Simulation summary

When ScTa3S6 (space group P63/mcm) is calculated with HSE06 hybrid DFT, the magnetic moment per atom is 0.00 μB/atom.

We ran r2SCAN meta-GGA on ordered OsGa2.5Al0.5 (space group Cmm2) and found that its magnetic moment per atom is 0.00 μB/atom.

When Rb2Ra5Pd2Te2 (space group P-3m1) is calculated with r²SCAN+rVV10, the magnetic moment per atom is 0.00 μB/atom.

When Li2Cd3GeTe3Se3 (space group P1) is calculated with r2SCAN meta-GGA, the magnetic moment per atom is 0.00 μB/atom.

We ran r2SCAN meta-GGA on HfGeO4 (space group I41/amd) and found that its magnetic moment per atom is 0.00 μB/atom.

When Si2O3Br2 (space group I213) is calculated with r2SCAN meta-GGA, the magnetic moment per atom is 0.00 μB/atom.

When SrGe7N10 (space group Pc) is calculated with HSE06 hybrid DFT, the magnetic moment per atom is 0.00 μB/atom.

When TlTaSe3 (space group Pnma) is calculated with r²SCAN+rVV10, the magnetic moment per atom is 0.00 μB/atom.

When CaHfO2 (space group R3m) is calculated with HSEsol, the magnetic moment per atom is 0.00 μB/atom.

We ran r2SCAN meta-GGA on SrC3Br (space group P-3m1) and found that its magnetic moment per atom is 0.00 μB/atom.

When Rb2CdGeTe4 (space group I-42m) is calculated with HSE06 hybrid DFT, the magnetic moment per atom is 0.00 μB/atom.

When ZnInGaSnO6 (space group R3) is calculated with HSE06 hybrid DFT, the magnetic moment per atom is 0.00 μB/atom.

When MgZn2O3 (space group P3m1) is calculated with r2SCAN meta-GGA, the magnetic moment per atom is 0.00 μB/atom.

When Cs2(NO3)(N3) (space group Pmc21) is calculated with r²SCAN+rVV10, the magnetic moment per atom is 0.00 μB/atom.

When K3NaCa(CN2)3 (space group R-3m) is calculated with r2SCAN meta-GGA, the magnetic moment per atom is 0.00 μB/atom.

We ran r²SCAN+rVV10 on Tl2GeS4 (space group P-1) and found that its magnetic moment per atom is 0.00 μB/atom.

We ran r2SCAN meta-GGA on BaFe2N2 (space group Pmmn) and found that its magnetic moment per atom is 0.00 μB/atom.

When Cu4Te5Se (space group Pmmn) is calculated with r2SCAN meta-GGA, the magnetic moment per atom is 0.00 μB/atom.

We ran r²SCAN+rVV10 on HfSnS3 (space group Cmc21) and found that its magnetic moment per atom is 0.00 μB/atom.

We ran r2SCAN meta-GGA on Ag6Zn3Si5Te12 (space group R3) and found that its magnetic moment per atom is 0.00 μB/atom.

When DyNiAl4 (space group Cmcm) is calculated with r2SCAN meta-GGA (remark: 4f moments left out), the magnetic moment per atom is 0.00 μB/atom.

We ran r²SCAN+rVV10 on ThSn2N (space group Cmcm) and found that its magnetic moment per atom is 0.00 μB/atom.

When AlGe8Sb (space group Pmn21) is calculated with r²SCAN+rVV10, the magnetic moment per atom is 0.00 μB/atom.

We ran r²SCAN+rVV10 on Cs2Cd5Sb4 (space group Cmcm) and found that its magnetic moment per atom is 0.00 μB/atom.